[MS-PBEl] Ti2HfC2N [I4mm, no. 107]: electronic density of states near the Fermi level (within about 0.2 eV) = 0.240 states/eV per atom
[HISS] LaAgOSe [P4/nmm], (100) surface, 4.1 Å film (remark: doubtful: it includes the strain energy of another functional's geometry): surface energy per unit area = 0.71 J m-2
[HSE12s] Zn2Rh2Mg, (100)-oriented slab, ca. 14 Å thick, in the ordered crystal's own setting, outermost Zn sites occupied by Cd: work function φ = 4.00 eV
[r2SCAN+D4] CuLaO3 [P21/c, no. 14]: calculated largest spacing between adjacent energy levels near the Fermi level = 1.182 eV, calculated occupied-unoccupied gap = 1.182 eV
[TASK] Zn4CdMgTe6 [P3m1, no. 156], neutral vacant Te site (site 1 of 6), 48 atoms/cell: calculated largest spacing between adjacent energy levels near the Fermi level = 1.464 eV, calculated occupied-unoccupied gap = 1.464 eV
[MS-PBEl] Sc8As3PSe4 [R-3m]: electronic density of states near the Fermi level (within about 0.4 eV) = 0.392 states/eV per atom
[vdW-DF2] NiCl2 [P63mc, no. 186], Sb dopant on a Ni site, on 1 of 18 sublattice sites: net spin magnetization integrated over the cell = 33 μ_B, maximum spin magnetic moment on a single atom = 1.447 μ_B
[DFT-r2SCAN] Sn2Co3Ti2 [R3m, no. 160], Cu dopant on a Co site (site 3 of 3), on 1 of 12 sublattice sites (remark: doubtful: the cells may be in different spin or electronic states, so their differences needn't come from the stated change): energy of substitution = 0.52 eV
[DFT-HSE06] ordered YPt2In0.5Al0.5 [P-3m1, no. 164]: calculated band gap = 0.00 eV
[DFT (LDA)] SnTi2 [P63/mmc, no. 194], Si dopant on a Sn site, on 1 of 12 sublattice sites (remark: doubtful: it includes the strain energy of another functional's geometry): energy of substitution = -0.67 eV
[DFT-PBEsol] Ru2Ta [I41/amd, no. 141] (remark: without LO-TO splitting): highest optical phonon frequency at Γ = 236 cm⁻¹
[mBEEF] Cu5Ni [P-3m1, no. 164]: net magnetization = 0.07 μB per atom
[DFT-r2SCAN] Pd9Sn2Bi [P4/mmm]: electronic density of states near the Fermi level (within about 0.4 eV) = 0.339 states/eV per atom
[OFR2] MoSeTe [Pnnm, no. 58] (remark: doubtful: it includes the strain energy of another functional's geometry): formation energy per atom = -0.51 eV per atom
[DFT-HSE06] Ti2TaO6(001) slab [P42/mnm, no. 136], slab thickness = 8.9 Å: net magnetization = 0.11 μB per atom
[DD-RSH-CAM] Sr4TeSeH4 [P2/m, no. 10]: calculated band gap = 3.13 eV